When the gas-phase reaction Bi(iBu)3 → Bi(iBu)2 + iBu is calculated with a collision-limit estimate on CCSD(T)//PBE0-D3(BJ) (remark: not checked against measurements), the log10 k∞ (s⁻¹), upper bound, 200 °C is -2.5, the log10 k∞ (s⁻¹), upper bound, 300 °C is 1.6 and the log10 k∞ (s⁻¹), upper bound, 400 °C is 4.5.
When the aqueous cleavage of the Si-O bond of Si(CH3)(OH)2-OSi(OH)3 (a cluster model of a low-k organosilicate) by HF with H3O⁺ (3 further explicit waters, etchant at 1 mol/L, its parts already together, associative path) is calculated with r2SCAN-D4/SMD//B3LYP-D4 (remark: this method missed its lab check), the Gibbs energy change ΔG for forming the prereaction complex from the separated reactants at 25 °C is 9.5 kJ/mol, the Gibbs free energy of the first transition state (Si-F bond formation and 2 H transfers) relative to the separated reactants at 25 °C is 52.4 kJ/mol, the ΔG of the first intermediate (adduct) vs. separated reactants at 25 °C is 24.3 kJ/mol, the ΔG of TS2 vs. separated reactants (H transfer, 25 °C) is 47.1 kJ/mol, the relative Gibbs energy of the adduct INT2 (25 °C, separated reactants as zero) is 46.6 kJ/mol and the Gibbs energy ΔG at 25 °C of the third intermediate (an adduct) referenced to infinitely separated reactants is 41.7 kJ/mol.
When Ir(C2H5)(CO)3(ads) → Ir(C2H4)(CO)3(ads) + H(ads) on the Ir(111) surface is calculated with harmonic transition-state theory on optB88-vdW//rev-vdW-DF2 (remark: the same calculation in rev-vdW-DF2 missed its lab check on barriers; a ligand is bound by another atom than usual; only an estimate, as no saddle converged; further bonds break past the saddle), the lg(k_fwd/s⁻¹) at 200 °C is 8.6, the lg(k_fwd/s⁻¹) at 300 °C is 9.3, the lg(k_fwd/s⁻¹) at 400 °C is 9.8 and the log10(k_rev/s⁻¹) at 300 °C, per site at unit coverages is 6.3.
We ran DFT (LDA) on Y/F co-substituted polar orthorhombic HfO2, Y at 12.5% of the cation sublattice and F at 6.25% of the anion sublattice (stress-free, one quasi-random Hf28Y4O60F4 cell, single domain, axis 1 the long one and 3 along the polarization as counted from fluorite) (remark: not checked against measurements) and found that its piezoelectric coefficient d33 is -2.4 pm/V, its piezoelectric coefficient d31 is -0.6 pm/V, its piezoelectric coefficient d32 is -1.7 pm/V, its piezoelectric coefficient d15 is -0.7 pm/V, its piezoelectric coefficient d24 is 7.8 pm/V and its thin-film piezoelectric coefficient d33,f along c, substrate-clamped is -3.22 pm/V.
We ran DFT-HSE06 on a near-interface O vacancy with H incorporated in an amorphous Al2O3/bixbyite In2O3(001) stack (5.2 Å into the amorphous Al2O3 from interface 1) (remark: one site in one model; the passivant doesn't stay bonded at the defect; this method missed its lab check) and found that its isotropic hyperfine coupling constant A_iso of the 1H nucleus with the most spin density, charge state +2 is 1195.5 MHz.
We ran RPBE//rev-vdW-DF2 on hydrogen transfer from adsorbed BHN(C(CH3)(NCH3))(CH3) to the Co(0001) surface leaving adsorbed BN(C(CH3)(NCH3))(CH3) (remark: the top lies below the separated reactants or products) and found that its transition-state energy relative to the adsorbed reactant is -0.61 eV.
When the reaction W(CH3)6(g) + 2 SiH4(g) → WSi2(s) + 4 H2(g) + 6 CH3(g) is calculated with ωB97M-V with measured sublimation enthalpies and rev-vdW-DF2's formation energy of the solid (remark: this method missed its lab check), the reaction enthalpy at 298 K is 5.05 eV.
When an O atom (bonded to 1 In, 1 Ga and 1 Zn; 3.22 Å from the defect) at an O vacancy (charge +2; the missing O was bonded to 3 In and 1 Ga; nearest metals In at 2.2 Å, In at 2.4 Å, Ga at 2.6 Å, In at 2.8 Å and In at 3.8 Å) in amorphous In-Ga-Zn oxide (In:Ga:Zn = 4:1:1) is calculated with DFT-r2SCAN (remark: such values missed their lab check; a learned potential made the glass), the nuclear quadrupole coupling constant C_Q of ¹⁷O is 6.79 MHz and the EFG asymmetry parameter η is 0.78.